Calculated properties

Compound	Space group	Theory	Remark	net magnetic moment μ [Bohr magnetons per atom]
InVCl2F2	P4/mmm	r2SCAN+U	-	0.0
As3HoTh2	I4/mmm, no. 139	r²SCAN	4f moments left out	0.0